Q: What does SevenNet-l3i5+D3(BJ) (machine-learned potential) give for the (11-20) CF2N2Sr2 surface [P-3m1, No. 164] (8.0 Å slab)?
A: The surface energy per unit area is 0.69 J/m2.

Task: estimate the LDA+SOC result for the (1 0 0) As2MnPdSr surface [I-4m2, No. 119] (4.2 Å slab) (remark: doubtful: it includes the strain energy of another functional's geometry).
Answer: surface energy per unit area 1.00 J/m2

Task: estimate the HSEsol+SOC result for the (100) surface of Ga2BAs2Sb [Imm2] (3.9 Å film) (remark: doubtful: it includes the strain energy of another functional's geometry).
Answer: surface energy per unit area 0.65 J/m2

Q: What does HSE06 give for the (1 0 0) Mo8V3 surface [C2/m, No. 12] (4.7 Å slab) (remark: doubtful: it includes the strain energy of another functional's geometry)?
A: The surface energy per unit area is 3.37 J/m2.